single W atom on S-deficient freestanding monolayer 1H-WS₂, two neighbouring S atoms removed from the top surface was studied in HSE06+rVV10 on r²SCAN+rVV10 geometries (remark: not checked against measurements; from below, a trap on the path costs more to leave; leaving the opening costs more), where its ΔE‡ for downward passage through the sheet, relative to the landing site on the upper face equals 3.27 eV and its energy barrier for penetration through the sheet from below, measured from the landing site equals 1.51 eV.